First-principles data

SiO2 film on the Si(001) substrate in model 2, Si atom (bonded to 1 H at 1.49 Å, 1 O at 1.63 Å and 2 Si at 2.29 to 2.31 Å; bonded to the added H; 2.3 Å into the Si from the interface) at an O vacancy with added H (charge -1; 1.1 Å into the Si from the interface) in a stack
functional: HSE06 ΔSCF
remark: atoms' shifts narrowly missed their lab check; one small model of the interface; the passivant doesn't stay bonded at the defect; the frozen core made Si's shifts 12% too large in test molecules
Si 2p core-level shift relative to the mean binding energy inside defect-free Si: 0.21 eV